First-principles data

Crystal  Space group  Case  Method  Vacuum work function [eV]  experiment
orthorhombic ordered Hf0.6Zr0.4N(010) slab  #71  9.0 Å film  r²SCAN  2.08  -
alpha-titanium(0001) slab  -  16.2 Å film  GGA-PBEsol  4.52  work function = 4.45 eV (hcp, (0001) face)
orthorhombic ZrP2 (zirconium diphosphide)  #62  (010)-oriented surface, 5.2 Å film  GGA-PBEsol  4.20  -
AlB2-type CrB2  P6/mmm  (11-20) surface, 4.4 Å film  LDA  5.83  CrB2 (P6/mmm): work function = 3.2 eV (298 K)
In (indium)  -  (0001)-oriented film, about 14 Å thick, with Sn for the outermost In  LDA  4.45  -
rock-salt HfN  Fm-3m  (001) surface, 4.5 Å film  GGA-PBE  2.68  HfN (Fm-3m): work function = 3.7 eV
monoclinic NiPd3(001) slab  #15  6.6 Å film  r²SCAN  4.99  -
tetragonal PbZnSc2(110) slab  #123  9.8 Å film  LDA  4.16  -